First-principles data

## Hf2NbO8Ta [Cmm2]
SCAN+rVV10 results
electronic density of states near the Fermi level (within about 0.4 eV): 0.553 states/eV per atom

## AgAu2Pd4 [P1], neutral missing Pd atom (v_Pd) (site 8 of 8), supercell size: 28 atoms
DFT (r2SCAN) results
mean outward NN displacement Δr around the defect: -0.027 Å
greatest distance moved by any host atom: 0.064 Å

## BrCl3Ge4O4Zn2 [P1]
hybrid DFT (HSE06) results
remark: doubtful: it includes the strain energy of another functional's geometry
mixing energy relative to Ge2ZnO2Cl2 and Ge2ZnO2Br2 in the C2/m structure: 0.306 meV per atom

## Sc7Ga3N2 [Cmmm], neutral Sc vacancy (site 1 of 4), 24-atom cell, from the pure elements
DFT (r2SCAN) results
formation energy: 2.58 eV

## P3Pd4Sr2 (100) [I-4m2], film thickness 6.3 Å
hybrid DFT (HSE06) results
work function φ: 3.94 eV

## GaGe3Te4Y8 [R-3m], Sn-for-Ge substitution (Sn_Ge), 1 in every 6 substituted
DFT (r2SCAN) results
electronic density of states near the Fermi level (within about 0.4 eV): 0.396 states/eV per atom

## Ga3Pt2Sc3, film with its surfaces parallel to the (10-10) planes, ca. 12 Å thick, in the ordered crystal's own setting
HISS results
theoretical VBM–CBM gap: 0.00 eV

## C4Ge2Hf7TiZn2 [Aem2], large pair separation
MS-PBEl results
electronic density of states near the Fermi level (within about 0.4 eV): 0.432 states/eV per atom

## TaMo3Se6Te2 [P3m1], Cl substituting for Se (site 1 of 6), 1 in 18
rVV10 results
remark: doubtful
electronic density of states near the Fermi level (within about 0.4 eV): 0.476 states/eV per atom
total spin magnetic moment of the cell: 0.000 Bohr magnetons

## O6Ti2Zr [C2], neutral native Zr interstitial (Zr_i), 36-atom simulation cell, with respect to the elemental phases
DFT (r2SCAN) results
remark: doubtful: it includes the strain energy of another functional's geometry
formation energy: 0.94 eV

## CS2V2 [R-3m], As-for-S substitution (As_S), 1 in every 14 substituted
vdW-DF3-opt1 results
electronic density of states near the Fermi level (within about 0.4 eV): 0.382 states/eV per atom

## Ag5SnSe6 [C2/m]
DFT (r2SCAN) results
lattice parameter a: 6.930 Å
lattice parameter b: 11.68 Å
cell parameter along the c axis: 6.891 Å
mass density: 7.205 g cm⁻³
average nearest-neighbour interatomic distance: 2.650 Å
conventional-cell β: 110.8 °

## As2PPd6Sn3Sr3 [Fmm2]
DFT (r2SCAN) results
volume: 21.5 Å³ per atom

## HfO6SiSn2 [R3]
GW (G₀W₀@HSE06) results
theoretical maximum bandgap in the neighbourhood of the Fermi energy: 3.872 eV
theoretical occupied-unoccupied gap: 3.872 eV

## Au3Ga2Y [C2/m]
MACE-MPA-0 (machine-learned potential) results
formation energy: -0.55 eV/atom

## PtZn7 [Fm-3m]
HISS results
electronic density of states near the Fermi level (within about 0.4 eV): 0.198 states/eV per atom

## Al3As3InSb [C2], neutral missing As atom (v_As) (next to 2 Al and 2 In), supercell size: 48 atoms
hybrid DFT (HSE06) results
theoretical occupied-unoccupied gap: 0.000 eV

## Co2FeNi2Pt5 (110) [P2/m], film thickness 9.2 Å
hybrid DFT (HSE06) results
remark: doubtful: it includes the strain energy of another functional's geometry
γ_surf: 1.95 J/m²

## Al3Cu7Ru2 [P3m1]
PET-MAD-S 1.6 (machine-learned potential) results
K_0: 155 GPa

## BiLa2Pd4Sb3 [P-4m2]
DFT (r2SCAN) results
lattice parameter a: 4.697 Å
cell parameter along the c axis: 10.62 Å

## CdZr (001) [P4/nmm], film thickness 8.9 Å
HISS results
theoretical VBM–CBM gap: 0.00 eV

## Cs2RhF4Cl2 [I4/mmm], (100) surface, 6.9 Å film
DFT (PBEsol) results
maximum spin magnetic moment on a single atom: 0.602 Bohr magnetons

## Bi2ClInS4 (010) [C2/m], film thickness 9.7 Å
mBEEF results
IP: 6.22 eV

## Cd7Se6Te [R3m]
hybrid DFT (HSE06) results
theoretical maximum bandgap in the neighbourhood of the Fermi energy: 0.819 eV
theoretical occupied-unoccupied gap: 0.819 eV

## C7Hf5Ti2 [P-1]
rev-vdW-DF2 results
electronic density of states near the Fermi level (within about 0.4 eV): 0.158 states/eV per atom

## CaMg5Sc4 [P4/mmm], neutral Sc-on-Mg antisite (Sc_Mg) (site 1 of 3), 40-atom simulation cell, with respect to the elemental phases
hybrid DFT (HSE06) results
remark: doubtful: it includes the strain energy of another functional's geometry
formation energy: 0.48 eV

## Tb2Co2I [P63/mmc]
MGGAC results
electronic density of states near the Fermi level (within about 0.4 eV): 1.244 states/eV per atom
spin polarisation near the Fermi level: -60.15 %
maximum spin magnetic moment on a single atom: 5.824 Bohr magnetons

## IrSi2Y2, film with its surfaces parallel to the (100) planes, about 13 Å thick, orientation given in the ordered crystal's axes, with scandium in place of the outermost yttrium
HISS+SOC results
work function φ: 3.95 eV

## GaPtSc4Zn2 [R-3m], neutral Zn-on-Pt antisite (Zn_Pt), supercell size: 32 atoms
DFT (r2SCAN) results
electronic density of states near the Fermi level (within about 0.4 eV): 0.526 states/eV per atom

## GaIr3La4 [Pmm2], Fe-for-Ir substitution (Fe_Ir) (site 2 of 3), 1 in every 12 substituted
DFT (r2SCAN) results
electronic density of states near the Fermi level (within about 0.4 eV): 0.733 states/eV per atom
spin polarisation near the Fermi level: -2.73 %
total spin magnetic moment of the cell: 2.7 Bohr magnetons
maximum spin magnetic moment on a single atom: 2.734 Bohr magnetons

## AgClCs2 (001) [Cmcm], film thickness 4.9 Å
hybrid DFT (HSE06) results
IP: 2.42 eV

## Pb5Se6Sn [P-3m1], neutral missing Se atom (v_Se) (site 2 of 3), supercell size: 36 atoms
HSE12s results
remark: doubtful
theoretical maximum bandgap in the neighbourhood of the Fermi energy: 0.336 eV